Crystal  Space group  System  Functional  Remark  Magnetic moment per atom [μ_B/atom]  experimental value
FePdSb  P4/nmm  spins parallel  HSE12  -  1.08  -
Ti2NbTe4  C2/m  +2.25% biaxial strain parallel to (001), zero out-of-plane strain  r2SCAN meta-GGA  -  0.40  -
CoPd5  R32  -3% biaxial strain parallel to (0001), zero out-of-plane strain  TASK  -  0.66  -
Sc4VP5  Immm  -  r2SCAN meta-GGA  -  0.19  -
EuNiSi3  I4mm  -  BEEF-vdW  -  1.33  -
Zr2VN3  Immm  -0.5% uniaxial strain parallel to [100]  DFT-LDA  -  0.19  -
CoZn  Pmmn  on the lattice of PdZn  r2SCAN meta-GGA  -  0.80  -
TaCoNiTi  F-43m  -  BLYP  -  0.19  -
RuIr3Co4  C2/m  120° spiral spin structure  DFT-LDA  -  0.00  -
Co3Cu3C2  R32  -  MGGAC  -  0.30  -
CdSr2MnO5  Immm  -  LAK  not the ground state  0.33  -
Co8Pt  I4/mmm  -  r2SCAN+rVV10  -  1.71  -
Hf2Fe7  C2/m  +3.38% shear strain between [100] and [010]  r2SCAN meta-GGA  -  1.73  -
Hf3Co3Cu4  P3m1  using the Ti3Co3Cu4 cell parameters  optPBE-vdW  -  0.45  -
CrFe2Pd  Fm-3m  -  vdW-DF-C09  not the ground state; doubtful  0.83  -
BaMnSb2O8  C2/m  ↑↑↓  DFT (PBEsol)  -  0.08  -
Fe4IrPdGe2  P-4m2  -  rVV10  -  1.14  -
SrCaIrGaO6  Cm  +2% uniaxial strain parallel to [001]  DFT (PBEsol)  -  0.17  -
FeRh2In  Fm-3m  -  DFT (PBEsol)  -  1.06  -
MnAg2Ga  P4/mmm  -  mTASK  -  0.00  -
Ti2Cu3Ga  Cmmm  -  DFT (PBEsol)  -  0.28  -
B2 MnPd  Pm-3m  -2% biaxial strain in the (111) plane  DFT (PBEsol)  not the ground state  2.17  -
CeCoSb2  P4/nmm  +1.6% biaxial strain parallel to (110), zero out-of-plane strain  DFT (PBEsol)  -  0.19  -
WV2S2Se4  P3m1  +4.5% shear strain between [11-20] and [1-100]  N12  -  0.14  -
TiCo2Al  P4/mmm  using the TiRu2Al cell parameters  DFT (PBEsol)  -  0.27  unstrained TiCo2Al (L2_1 Heusler, Fm-3m): saturation moment per atom = 0.185 μB
Mo4GaTe4Se4  F-43m  -  HSE06 hybrid DFT  -  0.08  -
RePtS3Se  P3m1  using the TaPtS3Se cell parameters  r2SCAN+rVV10  -  0.16  -
YbFeIn2  Cmcm  -  r2SCAN meta-GGA  -  0.64  -
IrNi3Cu2  P-3m1  -  HSE06 hybrid DFT  -  0.66  -
Fe2Ni2OsIr7  Cmm2  -  DFT-LDA  -  0.41  -
CrV2CN2  Fmmm  (001) plane strained biaxially by -1%  r2SCAN meta-GGA  doubtful  0.00  -
sodium hexafluoroiridate(IV)  P-31m  external pressure of 10 GPa  PBEsol+SOC  -  0.03  -